First-principles data

We ran r2SCAN on Al substituting for Co at the coincidence interface of B20 CoSi(001) with N-terminated TiN(111) (substituting for Co 0.8 Å from the interface plane, one solute atom per 1.15 nm², matched at 6:15 surface cells, rotated by 0°, TiN strained by 1.5% and -2.4%) (remark: not checked against measurements; an idealized interface, with no sites tried inside the TiN; r2SCAN probably overstates its magnetism; may not be fully relaxed; the host has moments that may be an artifact; the interface was relaxed in a higher electronic state) and found that its segregation energy relative to a substitutional site in bulk CoSi (negative = favorable segregation) is -2.03 eV.
We ran r2SCAN ΔSCF on HSE06 geometries on an N atom (bonded to 4 Ga at 1.88 to 1.98 Å; 3.2 Å from the defect's centre; 1.6 Å into the GaN from the interface at the Ga face (0001) of GaN) at an N vacancy with added F (charge +2; 1.6 Å into the GaN from the interface at the Ga face (0001) of GaN) in a stack of fully strained Al0.25Ga0.75N on (0001) GaN (remark: atoms' shifts narrowly missed their lab check; one small model of the interface; the alloy is an ordered stand-in) and found that its N 1s BE shift (reference: mean line position inside defect-free GaN) is 0.93 eV.
When the reaction Al(N(CH3)2)* + H* → Al* + HN(CH3)2* on Al-terminated NiAl(100) is calculated with r2SCAN+rVV10//rev-vdW-DF2 (remark: the same calculation in rev-vdW-DF2 missed its lab check; the saddle is only one stage's, and another may be higher; DFT didn't follow the whole path), the Ea relative to separately adsorbed reactants is 1.51 eV.
When tantalum diffusion by exchange with a vacancy in TiB2 [P6/mmm] (Ti-site substitutional–vacancy pair, vacancy also on the Ti site) is calculated with r2SCAN (remark: this method missed its lab check; may not be converged with the cell's size), the activation energy for diffusion with a frozen-in vacancy concentration is 7.38 eV.
When the magnesium–magnesium complex (Mg_Al–Mg_Al) in alpha-Al2O3 [R-3c] (charge +1, spin 3/2, about C1 symmetry, nucleus: Mg with 6 O at 1.90 to 2.28 Å, part of the defect, 2.01 Å from the atom with the most spin) is calculated with DD-PBE0 on HSE06 geometries (remark: the ground state is unsure; the isotropic part lacks core polarization), the isotropic HFCC of magnesium-25 is 1.54 MHz and the anisotropic ²⁵Mg hyperfine coupling constant b (A∥ = a + 2b) is 0.16 MHz.
We ran r2SCAN+rVV10 on the reaction O-H* + O-SnI3* → (O)2SnI2* + HI (later ligand exchange; following O-H* + SnI4 → O-SnI3* + HI; the grafted Sn is bonded to one O and one OH of the surface) on hydroxylated rutile SnO2(110) (4.7 terminal OH nm⁻², 4.7 bridging OH nm⁻²) (1.29 nm² surface cell) (remark: sensitive to the slab's thickness) and found that its Sn–O distance for the bond formed in the reaction, in the product is 1.97 Å.
When potassium diffusion by exchange with a vacancy in WC [P-6m2] (W-site substitutional–vacancy pair, vacancy also on the W site) is calculated with RPBE on r2SCAN geometries (remark: not checked against measurements; may not be converged with the cell's size), the vacancy–solute binding energy, positive for attraction is 2.90 eV.
We ran r2SCAN on holmium-doped ZrO2 in the polar Pca2_1 phase, Ho on 6.25% of cation sites with compensating V_O on 1.56% of O sites (σ = 0, Zr30Ho2O63 SQS (one configuration), monodomain, direction 1 = longest axis, direction 3 = +P defined from the fluorite structure) (remark: not checked against measurements) and found that its second-order elastic constant C44 is 80 GPa, its second-order elastic constant C55 is 71 GPa and its second-order elastic constant C66 is 106 GPa.
We ran r2SCAN ΔSCF on r2SCAN+rVV10 geometries on an N atom (bonded to 2 C and Al) of intact adsorbed Al(NMe2)3 on clean CoSi2(111) with the surface stacking sequence Si/Co/Si (coverage = 0.91/nm2) (remark: its lab check passed, but had no case like this; the hole is probably overscreened in this small cell) and found that its N 1s binding energy (referenced to the Fermi level, calibrated to one measured line) is 397.63 eV.
When SiH3CH3* ⟶ SiH2CH3* + H* on a 8.8 nm⁻² Cl-precovered, Si-terminated RhSi(011) surface (MnP type, b < a < c) (surface cell area 1.58 nm²) is calculated with optB88-vdW//rev-vdW-DF2 (remark: the same calculation in rev-vdW-DF2 missed its lab check on clean surfaces' barriers), the reverse barrier height, Eb,rev, from products at infinite separation on the surface is 0.92 eV and the transition-state energy referenced to the vapor-phase reactant is -0.05 eV.
We ran r2SCAN on a freestanding 0.8-nm-thick (100)-oriented thin film of CuAl2 [I4/mcm] (atomic layers: 8, termination: Al on both faces, as-cut spacing to next Al layer: 1.09 Å, adsorbate: ordered N on top face, coverage: 3.5 atoms/nm²) (remark: this method missed its lab check on elements' work functions; partly reconstructed from the ideal cut) and found that its mean work function φ (upper and lower surfaces) is 4.38 eV.
We ran r2SCAN on cleavage through a sheet of Al on Ta sites in the (10-10) plane of TaN [P-6m2] (WC-type structure, 2.95 Al per nm² or 1 per 4 primitive cells of the plane, neutral cell, cut between atomic planes 1.70 Å apart, with N outermost on one side and Ta on the other, with Al in the crystal before cleaving) (remark: r2SCAN probably overstates the clean faces' magnetism) and found that its net Bader charge of aluminum is 2.29 e, its closest Al-N contact is 2.203 Å and its elongation along the sheet normal is -0.03 Å.
We ran HSE06 ΔSCF on r2SCAN+rVV10 geometries on a W atom (in F4H3N2W; bonded to 4 F and 2 N, and to O of the surface) of the adsorbed product of the step O-WF5* + N2H4 → O-WF4(NHNH2)* + HF (earlier: WF6 binds at O-H and loses F as HF) on α-cristobalite SiO2 (101) with silanol number αOH = 4.9 nm⁻² (single silanols) (coverage = 0.61/nm2) (remark: its lab check passed, but had no case like this; its calibration, in a metal, may not carry over; the product may have lower forms; less sure, as electrons probably drifted into a level that the hole pulls down; functionals disagree widely; less sure for a transition metal in a compound) and found that its EB(W 4f7/2) (adsorbate-free surface E_vac = 0, calibrated to one experimental line) is 42.97 eV.
When cadmium diffusion by exchange with a vacancy in RuSi [Pm-3m] (Ru-site substitutional–vacancy pair, vacancy also on the Ru site) is calculated with r2SCAN (remark: not checked against measurements; activation energies built on it missed their lab check), the 3D migration barrier is 3.64 eV and the energy of the highest solute–vacancy exchange transition state above the lowest-energy solute–vacancy pair is 3.64 eV.
When barium incorporated on the tantalum sublattice (Ba_Ta) in ferroelectric LiTaO3 [R3c] is calculated with r2SCAN, the minimum Ba–O interatomic distance in charge state -3 is 2.36 Å and the off-center displacement of Ba (charge state -3) is 0.42 Å.
When the zinc–magnesium complex (Zn_Ga–Mg_Ga) in GaN (spin magnetic moments of 2 and 1 μB in charge states 0 and -1, respectively) is calculated with r2SCAN (remark: depends on the cell's size; such values missed their lab check), the photoluminescence linewidth at 0 K for recombination of a conduction-band electron with the defect in charge state 0 is 0.28 eV.